At the rev-vdW-DF2 level, the reaction Ti(CH3NCH2)(N(CH3)2)2(Cp)* → Ti(N(CH3)2)2(Cp)* + CH3NCH2* on N/Ti-terminated TiN(100) shows a TS Ti···N distance (bond cleavage) of 2.99 Å, a TS imaginary mode frequency with a frozen slab (absolute value) of 98 cm-1, a q_Bader(ads) at the TS of -0.41 e and a ΔZPE‡ (forward) of -0.01 eV.